Calculated properties

formula & case & theory & total net spin on carbon atoms [electrons] & total net spin on chlorine atoms [electrons] & total net spin on fluorine atoms [electrons] & total net spin on silicon atoms [electrons] \\
\hline
4H-SiC & ($\mathrm{Cl_{C}}$–$\mathrm{F_{i}}$) defect complex, S = 1/2 defect in 4H, Q = +1, occupying C_h, ~C1 symmetry & DD-PBE0 on HSE06 geometries & 0.25 & 0.02 & 0.01 & 0.72 \\